Computed values

We ran r²SCAN+rVV10 on one CO molecule in organosilicate glass (SiCOH) with CH3/Si = 1/3 (Si<sub>30</sub>C<sub>10</sub>O<sub>55</sub>H<sub>30</sub> model) (static, min.-energy site, 1 cell, d(center–nearest atom) = 3.03 Å in pristine glass, min. contact d(C···H) = 2.91 Å) (remark: the glass is a bond-switching model) and found that its Bader charge q<sub>mol</sub> of the molecule is 0.00 e, its internuclear distance of the molecule's bond is 1.136 Å, its maximum host-atom displacement is 0.13 Å and its glass strain energy is 0.00 eV.
We ran r²SCAN+rVV10 on a 2-atom Nb cluster on monolayer WSe2 (unreacted with the surface) (remark: this method missed its lab check) and found that its energy of the heaped or upright form less the flat-lying form is 0.43 eV.
When the reaction [C6H17N2Si]* + RuCpEt(CO)2 → [C6H17N2Si]Ru(C5H5)Et(CO)* + CO (RuCpEt(CO)2 = dicarbonyl(cyclopentadienyl)(ethyl)ruthenium) at a full inhibitor layer of bis(dimethylamino)dimethylsilane (bound by SiMe2(NMe2)2 → SiC6H17N2* + ½ H2; 1.9 per nm²) on clean (0001) surface of ruthenium (at a gas pressure of 10 Pa, in a 1.57 nm² simulation cell) is calculated with transition-state theory on optB88-vdW//r²SCAN+rVV10 (remark: not checked against measurements; an unconfirmed saddle; with estimated vibrations), the log₁₀ of the net reaction rate per surface site (s⁻¹) at 150 °C, side reactions ignored is -21.3, the log₁₀ of the net reaction rate per surface site (s⁻¹) at 250 °C, side reactions ignored is -17.8 and the log₁₀ of the net reaction rate per surface site (s⁻¹) at 350 °C, side reactions ignored is -15.4.
When gaseous PhCHO⁺ (doublet, cation of: benzaldehyde) is calculated with ωB97X-D3(BJ), the distance between bonded carbon and oxygen atoms is 1.202 Å, the shortest C–H bond length is 1.094 Å, the longest C–H bond distance is 1.112 Å, the shortest C–C bond length is 1.375 Å and the bond length r<sub>max</sub>(C–C) is 1.509 Å.